Calculated properties

r²SCAN molecular dynamics predicts that the recoil ejection of Cu from the surface of Cl/Cu(100) at a coverage of 3.9 atoms/nm² (single MD trajectory, 5.417 eV outward normal recoil of Cu (8 Cu-Cu, 1 Cu-Cl surface bonds, depth 1.69 Å below the top atom), cell area 1.01 nm², 0 K) has a rise in potential energy 14.24 fs into the simulation of 0.51 eV, a rise in potential energy 26.28 fs into the simulation of 1.21 eV, a rise in potential energy 42.24 fs into the simulation of 1.69 eV, a rise in potential energy 60.02 fs into the simulation of 2.50 eV, a rise in potential energy 80.7 fs into the simulation of 3.43 eV and a rise in potential energy 105.93 fs into the simulation of 4.16 eV.

r²SCAN molecular dynamics gives the recoil ejection of HfF2 from the surface of monoclinic-phase HfO2 (-111), bare prior to replacing O with 2 F (0.8 per square nanometre) (HfF2 (bridging ligands included) given a 21.24 eV kick normal to and out of the surface, 5 Hf-O and 3 F-Hf bonds to the surface, Hf lying 1.23 Å below the top atom, 1.31 nm² lateral cell, 0 K, one MD run) a rise in potential energy 129.7 fs into the simulation of 14.30 eV, a rise in potential energy 171.08 fs into the simulation of 13.74 eV and a rise in potential energy 222.78 fs into the simulation of 13.51 eV.